DFT results

When the gas-phase dissociation CuCp(C2H4) → Cu(C2H4) + Cp is calculated with B2GP-PLYP-D3(BJ)//ωB97X-D3(BJ) (remark: not checked against measurements), the bond dissociation energy at 0 K is 4.03 eV.
When the gas-phase dissociation HfEtCl2 → HfEtCl + Cl is calculated with CCSD(T)//ωB97X-D3(BJ) (remark: not checked against measurements; the spin-orbit correction may lower a closed shell slightly too much), the bond dissociation energy at 0 K is 5.05 eV.
When the gas-phase dissociation MoCl3(OtBu) → MoCl2(OtBu) + Cl is calculated with PBE0-D3(BJ)//ωB97X-D3(BJ) (remark: not checked against measurements), the bond dissociation energy at 0 K is 3.43 eV.
We ran PBE0-D3(BJ)//ωB97X-D3(BJ) on the gas-phase dissociation Zr(NH2)2(NMe2) → Zr(NH2)2 + NMe2 (remark: not checked against measurements; a ground state's spin is unsure) and found that its bond dissociation energy at 0 K is 3.95 eV.
When the gas-phase dissociation PH2(tBu) → PH2 + tBu is calculated with B2GP-PLYP-D3(BJ)//ωB97X-D3(BJ) (remark: not checked against measurements), the bond dissociation energy at 0 K is 2.70 eV.
We ran ωB97M-V//ωB97X-D3(BJ) on the gas-phase dissociation GaMe(NMe2)2 → GaMe(NMe2) + NMe2 (remark: not checked against measurements) and found that its bond dissociation energy at 0 K is 3.20 eV.
When the gas-phase dissociation GaH3(PMe3) → GaH3 + PMe3 is calculated with CCSD(T)//ωB97X-D3(BJ) (remark: not checked against measurements), the bond dissociation energy at 0 K is 1.00 eV.
We ran PBE0-D3(BJ)//ωB97X-D3(BJ) on the gas-phase dissociation SiF(OMe) → SiF + OCH3 (remark: not checked against measurements) and found that its bond dissociation energy at 0 K is 4.73 eV.
When InCl<sub>2</sub>(OCH<sub>2</sub>CF<sub>3</sub>)(g) dissociating to InCl<sub>2</sub>(g) and OCH<sub>2</sub>CF<sub>3</sub>(g) is calculated with B2GP-PLYP-D3(BJ)//ωB97X-D3(BJ) (remark: not checked against measurements), the bond dissociation energy at 0 K is 3.15 eV.
When the gas-phase dissociation InMe3(OH2) → InMe3 + H2O is calculated with ωB97M-V//ωB97X-D3(BJ) (remark: not checked against measurements), the bond dissociation energy at 0 K is 0.40 eV.
When the gas-phase dissociation MoCl3(NCMe) → MoCl3 + MeCN (NCMe: acetonitrile) is calculated with ωB97M-V//ωB97X-D3(BJ) (remark: not checked against measurements), the bond dissociation energy at 0 K is 0.77 eV.
We ran ωB97M-V//ωB97X-D3(BJ) on the gas-phase dissociation ZrMe4 → ZrMe3 + CH3 (remark: not checked against measurements) and found that its bond dissociation energy at 0 K is 3.23 eV.